First-principles data

Sc-site W in AlB2-type scandium diboride (1 out of 8) was studied in WC, where its density of states N(E) averaged over approximately EF ± 0.4 eV equals 0.228 states/eV per atom.
Te-site Se in MgPtTe in F4̄3m, no. 216 (1 out of 8) was studied in optB88-vdW, where its density of states N(E) averaged over approximately EF ± 0.4 eV equals 0.181 states/eV per atom.
Within HSE06, a neutral Mg monovacancy (next to 12 Mg) in Mg₇Sc in I4/mmm, no. 139 (cell size N_atoms = 72) is found to have a density of states N(E) averaged over approximately EF ± 0.4 eV of 0.451 states/eV per atom.
Within r²SCAN, a neutral Co monovacancy in YCo₂Si₂ in I4/mmm, no. 139 (cell size N_atoms = 25) is found to have a density of states N(E) averaged over approximately EF ± 0.4 eV of 0.490 states/eV per atom.
Pd-site Pt in PdAuIn₂ in P4/mmm, no. 123 (1 out of 8) was studied in r²SCAN, where its density of states N(E) averaged over approximately EF ± 0.4 eV equals 0.258 states/eV per atom.
Pt12PdIn3 in P4/mmm was studied in r2SCAN+SOC, where its density of states N(E) averaged over approximately EF ± 0.4 eV equals 0.779 states/eV per atom.
Nb-site As (7-fold site) in Nb₅Te₄ in I4/m, no. 87 (1 out of 15) was studied in HISS (remark: doubtful: the cells may differ in a second way, such as a distortion that only some of them made, so their differences needn't come from the stated change), where its density of states N(E) averaged over approximately EF ± 0.4 eV equals 0.324 states/eV per atom.
Sc₂Ru₃Ni in R3̄m, no. 166 was studied in r²SCAN, where its density of states N(E) averaged over approximately EF ± 0.4 eV equals 0.769 states/eV per atom.
Within BEEF-vdW, neutral Zn on the Hf site in HfTiIr₂Co₂Zn₂ in P4̄m2, no. 115 (cell size N_atoms = 32) (remark: doubtful: the average over energy may be far from the value at the Fermi level itself, and can even change the other way) is found to have a density of states N(E) averaged over approximately EF ± 0.4 eV of 0.435 states/eV per atom.
Al-site Si (site 3 of 4) in NiCu₃Al₂ in P3m1, no. 156 (doped with 25% silicon) was studied in r²SCAN (remark: doubtful: the cells may be in different spin or electronic states, so their differences needn't come from the stated change), where its density of states N(E) averaged over approximately EF ± 0.4 eV equals 0.474 states/eV per atom and its total spin moment ms of the cell equals 0.501 μ_B.
Within PBEsol, O-site N (next to 2 Ti) in Sr₃NbTi₂O₉ in P3̄m1, no. 164 (1 out of 27) is found to have a density of states N(E) averaged over approximately EF ± 0.4 eV of 0.164 states/eV per atom.
Within PBEsol, a neutral Co vacancy in Hf2MnCo3 in R-3m (24-atom cell) is found to have a density of states N(E) averaged over approximately EF ± 0.4 eV of 1.121 states/eV per atom, a spin polarisation of the electronic states near the Fermi level of 0.08 %, a total spin moment ms of the cell of 10.77 μ_B and a maximum site-projected spin moment of 1.970 μ_B.
Within r²SCAN, neutral Ru on the La site in La₂Ru₃Ni in R3̄m, no. 166 (cell size N_atoms = 24) is found to have a density of states N(E) averaged over approximately EF ± 0.4 eV of 1.027 states/eV per atom.
Within r2SCAN+SOC, Y₃InN₂ in P6₃/mmc, no. 194 is found to have a density of states N(E) averaged over approximately EF ± 0.4 eV of 0.339 states/eV per atom.
Sb-site Sn (4-fold site) in La₂IrNi₄Sb₃ in P4̄m2, no. 115 (doped with 16.7% tin) was studied in LDA, where its density of states N(E) averaged over approximately EF ± 0.4 eV equals 0.917 states/eV per atom.
Within SCAN, a neutral Ge monovacancy (site 1 of 3) in Ge₇C in R3m, no. 160 ((111)-oriented, in-plane biaxial strain of -1.6%, supercell size 32 atoms) is found to have a density of states N(E) averaged over approximately EF ± 0.4 eV of 0.260 states/eV per atom.